Calculated properties

Formula  Symmetry  Case  Method  Remark  Result
non-crystalline In–Ga–Zn oxide with [In]:[Ga]:[Zn] = 10:1:1  -  In atom (bonded to 5 O; 3.70 Å from the defect) at an O vacancy (charge +2; the missing O was bonded to 4 In; nearest metals In at 2.1 Å, In at 2.2 Å, In at 2.5 Å, In at 2.6 Å and Zn at 3.4 Å)  HSE06 on r2SCAN geometries  such values missed their lab check, which had only other elements; a learned potential made the glass  ¹¹⁵In nuclear quadrupole coupling constant (C_Q) 337 MHz
wurtzite GaN  P63mc  Mn on Ga's site next to O on N's site, charge 0, spin 5/2, about Cs symmetry, nucleus: Ga with 4 N at 1.90 to 1.96 Å, 3.19 Å from the atom with the most spin, mean of 2 alike  DD-PBE0 on HSE06 geometries  the isotropic part lacks core polarization  Fermi contact term for ⁶⁹Ga 10.2 MHz; ⁶⁹Ga anisotropic hyperfine parameter b (A∥ = a + 2b) 0.64 MHz
regular Si-Si bond near the interface of SiO2 on Si(001) under 1.5% biaxial compression  -  d = 1.6 Å into Si from interface 1, site coordinated by 1 O and 3 Si atoms  DFT-HSE06  one site in one model  shortest distance across the site, Si-Si (charge state 0) 2.33 Å
the reaction NbCl5* + H* → NbCl4* + HCl* on Si-terminated NbSi2(10-12) precovered with 9.8 H per nm²  -  1.53 nm² cell  optB88-vdW//rev-vdW-DF2  the same calculation in rev-vdW-DF2 missed its lab check on clean surfaces' barriers; the surface itself rearranges; the layer rearranges into a higher form than its reference, and a lower one may exist  activation energy Ea (reference: reactants adsorbed separately) 1.69 eV; coverage-induced shift of the transition-state energy from its clean-surface value, both relative to the gas phase 0.83 eV
hydroxylated wurtzite ZnO(0001) (5.6 bridging OH/nm²)  -  surface O atom (bonded to H and Zn, and to Si of the adsorbate; donating an H bond to O; 0.7 Å above the adsorbate-free surface's top heavy atom) beside intact adsorbed SiH4, coverage 0.92 × 10¹⁴ cm⁻²  PBEsol ΔSCF on r2SCAN+rVV10 geometries  its lab check passed, but had no case like this; the slab has an unscreened polarization field; the slab's own field lowers the top's lines by roughly 0.2 eV against the substrate's; at best metastable, as a reacted form is lower; a bond of the surface opens  O 1s core ionization energy (relative to the vacuum level of the surface with no adsorbate, calibrated using one experimental peak) 535.13 eV; EB(O 1s) − EB(substrate O 1s) 1.60 eV
C  Fd-3m  Ge on C's site next to interstitial C, charge -1, Cs symmetry, local vibrational mode: the 4th highest of 5 found about its light atoms, mostly of atoms other than the defect's C  DFT-r2SCAN  the defect has a further local mode, which wasn't calculated  vibrational frequency in the harmonic approximation 1443 cm^-1; harmonic wavenumber for ¹²C → ¹³C substitution at a site 1.32 Å from the C atom of the defect 1418 cm^-1
cubic Y2O3  Ia-3, cubic  substitutional iron on the yttrium site, energetically preferred configuration in each charge state  DFT-HSE06  the supercell may bias an open shell's anisotropy; not checked against measurements  change in defect formation energy at -1.5% volumetric strain under hydrostatic deformation, charge state -1, Fermi level at the VBM -65 meV; change in defect formation energy at +1.5% volumetric strain under hydrostatic deformation, charge state -1, Fermi level at the VBM 57 meV; strain-induced change in formation energy of the defect in charge state -1 with the Fermi level at the valence band maximum, most favourable orientation, (001) biaxial strain of -2% -160 meV; strain-induced change in formation energy of the defect in charge state -1 with the Fermi level at the valence band maximum, most favourable orientation, (001) biaxial strain of +2% -20 meV; change in defect formation energy at -1% strain under uniaxial stress along [110] for charge state -1, most favorable orientation, Fermi level at the VBM -40 meV; change in defect formation energy at +1% strain under uniaxial stress along [110] for charge state -1, most favorable orientation, Fermi level at the VBM -12 meV
germanium (001) (clean, 2x1 reconstruction)  -  band of the Si-C stretch of CH3 bonded to Si (mixed with the wag of SiH2 bonded to C and Ge; one mode per cell) at the reacting site after the step SiH3CH3(g) → SiH2CH3* + H* (at the two atoms of one dimer (bare Ge and bare Ge)), cell area 2.6 nm²  r2SCAN+rVV10  the product may have lower forms  average length of the bonds undergoing the stretching vibration 1.870 angstrom; bond-parallel Cartesian force constant k∥ between the two bonded atoms 14.4 eV/Å²; relative contribution of the named vibration to the band 79 %
diffusion of rhenium along the Σ5 (310)[001] symmetrical tilt grain boundary in body-centered cubic molybdenum  -  -  DFT-PBEsol  the same calculation in r2SCAN missed its lab check  energy of substitutional Re relative to the lowest-energy Re configuration there 0.00 eV; energy difference between the Re interstitial or interstitialcy and the most stable state of Re there 1.83 eV
the aqueous cleavage of the Si-C bond of SiH-CH2 at a corner of the cage Si4(CH2)6, whose other corners bear H (a cluster model of SiC) by water  -  3 further explicit waters, in pure water, associative path  ωB97M-V/C-PCM//B3LYP-D4  this method missed its lab check; the change with temperature is unreliable  log10 of the reaction rate per bond in 1/s from the Eyring equation for pure water at 80 °C -23.0; log10 of the reaction rate per bond in 1/s from the Eyring equation for pure water at 160 °C -17.8
surface reaction SiH2Cl2* → SiHCl2* + H* on silicon-terminated Mo3Si(110) precovered with 3.0 CO/nm²  -  surface cell area 1.35 nm²  harmonic transition-state theory on rev-vdW-DF2  this method missed its lab check on clean surfaces' barriers; an adsorbed state may be short-lived; it may split as it lands  log10 kf(200 °C) in s⁻¹ 11.8; log10 kf(300 °C) in s⁻¹ 12.1; log10 kf(400 °C) in s⁻¹ 12.3
ligand redistribution Ta(CH3O)5(g) + Zn(C2H5)2(g) → Ta(C2H5)(CH3O)4(g) + Zn(C2H5)(CH3O)(g)  -  -  ωB97M-V//ωB97X-D3(BJ)  not checked against measurements  reaction enthalpy ΔHr (298 K) 75.3 kJ mol⁻¹; Gibbs free energy of the products relative to the reactants at 100 °C and 1 bar 70.1 kJ mol⁻¹; Gibbs free energy of the products relative to the reactants at 200 °C and 1 bar 68.7 kJ mol⁻¹; Gibbs free energy of the products relative to the reactants at 300 °C and 1 bar 67.3 kJ mol⁻¹; Gibbs free energy of the products relative to the reactants at 400 °C and 1 bar 65.9 kJ mol⁻¹
bare Ta(110)  -  surface Ta atom (bonded to H and 10 Ta, and to Si of the adsorbate; 0.1 Å above the adsorbate-free surface's top heavy atom) beside the adsorbed product of the step SiH2Cl* → SiH2* + Cl* (earlier: SiH2Cl2 dissociates at its bond to Cl), coverage 0.81 per nm²  r2SCAN+rVV10  the product may have lower forms  Ta-H bond distance 1.91 angstrom; length of the shortest tantalum–tantalum bond 2.81 angstrom; largest bonded Ta–Ta distance 3.39 angstrom; surface–adsorbate Ta–Si bond length 2.55 angstrom
amorphous In-Ga-Zn oxide (In:Ga:Zn = 2:3:1)  -  O atom (bonded to 1 In, 2 Ga and 1 Zn at 1.91 to 2.15 Å), defect-free, quenched sample 5  LAK on r2SCAN geometries  such values missed their lab check; a learned potential made the glass  nuclear quadrupole coupling constant C_Q of ¹⁷O -2.20 MHz
zinc on the aluminum site near the interface of a-Al2O3 on a-In3GaZn2O8  -  site in the amorphous Al2O3 film, 1.2 Å off interface 2, CN = 4 (O)  DFT-HSE06  one site in one model; shallow levels aren't counted  preferred charge state for a Fermi level at the valence band top of amorphous In3GaZn2O8 1 e; defect charge state with the Fermi level at the conduction band edge of amorphous In3GaZn2O8 -1 e
non-crystalline In–Ga–Zn oxide with [In]:[Ga]:[Zn] = 1:2:1  -  O atom (bonded to 2 In and 2 Ga; 3.90 Å from the defect) at interstitial H (charge +1; as a hydroxyl; nearest metals Zn at 2.4 Å, Ga at 2.4 Å, In at 2.6 Å, In at 2.6 Å and In at 2.7 Å)  HSE06 on r2SCAN geometries  such values missed their lab check; a learned potential made the glass  nuclear quadrupole coupling constant C_Q of ¹⁷O 4.46 MHz